Simulation summary

With r²SCAN, we obtain for Sr$_3$CaO$_4$ [Pm-3m, No. 221] an electronic dielectric constant of 3.53, a frequency of the lowest-lying optic mode at the zone centre of 88 cm-1 and a maximum phonon frequency ω$_{max}$ at Γ (with NAC) of 495 cm-1.